{"compound": "orthorhombic Sn₅Ge₄Si", "space_group": "#44", "system": "P = 6 GPa", "method": "GFN1-xTB (tight binding)", "remark": "without LO-TO splitting", "highest-frequency Γ mode without LO–TO splitting [cm⁻¹]": 375}
{"compound": "orthorhombic Ni₅Al₃", "space_group": "#65", "method": "CHGNet 0.3.0 (machine-learned potential)", "remark": "doubtful: it relaxed to a cell whose proportions differ from the given one's by over 8%", "softest optical mode frequency at q = 0 (negative if unstable) [cm⁻¹]": 83.11}
{"compound": "trigonal Ag₂BiGaO₄", "space_group": "#164", "method": "GGA-PBEsol", "remark": "without LO-TO splitting", "highest-frequency Γ mode without LO–TO splitting [cm⁻¹]": 625}
{"compound": "monoclinic Zr₂Ta₂CN", "space_group": "#10", "method": "r²SCAN+D3(BJ)", "theoretical bandgap [eV]": 0.00}